Computed values

OSiO adsorbate on Mo(110)
functional: rev-vdW-DF2
d_min(O–Mo), adsorbate O to surface Mo: 2.12 Å
d_min(Si–Mo), adsorbate Si to surface Mo: 2.77 Å
longest intra-adsorbate O-Si bond length: 1.79 Å